Computed values

Crystal; Symmetry; Method; Mean distance between the hafnium site and the 2 closest atoms [Å]
HfMg₂S₃O; Cm; r2SCAN meta-GGA; 2.113